low-density amorphous InGaZnO4 (5.24 g/cm³), O atom (bonded to 1 Ga and 2 Zn; 3.41 Å from the defect) at an O vacancy holding one H (charge -1; as H on metal; the missing O was bonded to 2 Ga and 1 Zn; nearest metals Ga at 1.8 Å, Ga at 1.9 Å, Zn at 2.4 Å, Zn at 3.1 Å and Zn at 3.3 Å) by HSE06 on r2SCAN geometries (remark: such values missed their lab check; a learned potential made the glass; metals trap two of the electrons, and in HSE06 such forms are almost never as stable as charge +1) -> oxygen-17 quadrupolar coupling C_Q 4.80 MHz